crystal  symmetry  case  method  remark  (-1/0) charge transition level above the VBM [eV]  (-1/0) charge transition level below the CBM [eV]
zinc-blende Si₀.₅Ge₀.₅  F-43m  defect pair of a missing silicon atom and a fluorine interstitial, an ordered alloy, net spin 1 μB at charge 0 and 2 μB at charge -1  HISS  the same atoms are lower as another defect; the spin is unsure; this method missed its lab check  0.88  0.47